Q: What does PBE with spin-orbit coupling, by independent particles and with the shift to HSE06's gap, where absorption reaches 1 per μm give for anti-CdCl2-type Cs2O (R-3m) (gap: HSE06, wavelength: 589, thickness: 500) (remark: by direct transitions alone, 0.68 eV above the indirect gap)?
A: The optical absorption edge (taken at α = 1 μm⁻¹, SOC included) is 2.94 eV.

Q: What does PBE (frozen lattice) give for InSb (Tl knock-on, strain −2.5%)?
A: The threshold displacement energy is 7.02 eV, the threshold electron beam energy for displacement damage is 453 keV, the formation energy of the Frenkel defect is 4.38 eV and the recombination barrier is 2.65 eV.

Q: What does DFT-r2SCAN give for Y4Ni2CdSn (I4/mcm)?
A: The density is 6.04 g cm⁻³ and the cohesion energy is 4.29 eV atom⁻¹.

Task: estimate the DFT-r2SCAN result for Mg2Sc (Cmcm).
Answer: atomic volume 23 Å^3/atom